Simulation summary

Formula  Symmetry  Case  Theory  Remark  VBM depth below vacuum [eV]
Bi4S5Se (010) surface  C2/m  t_film = 4.0 Å  LDA  -  5.67
AsP5  -  neutral P vacancy (V_P) (site 4 of 5) in a sheet, cell size N_atoms = 30  HSE06  doubtful  5.64
Zn2Hg3Te5 (100) surface  I-4m2  t_film = 4.5 Å  PBEsol  -  5.03
tetragonal AuCsBr3 perovskite (100) surface  -  t_film = 11.5 Å  r2SCAN  -  6.45